{"compound": "bare ruthenium(0001) versus amorphous SiO2, OH coverage 4.1 nm⁻²", "system": "initial uptake of tricarbonyl(trimethylenemethane)ruthenium after the inhibitor N,N-dimethylaniline (100 Pa; a layer with a one-molecule gap in each cell wherever it stays), at 10 Pa precursor", "method": "transition-state theory on optB88-vdW//r2SCAN+rVV10 (no better than guessing on published processes)", "remark": "r2SCAN+rVV10 missed its lab check on sticking probabilities; first steps on ideal surfaces, not a film's selectivity; one patch of a glass that a learned potential made; the reference surface relaxed to a lower form; the slab has a lower form; this approach missed its lab check on selectivity; uptake on Ru(0001) may be too high", "log10(R_Ru(0001)/R_SiO2) for uptake at 150 °C": 4.6}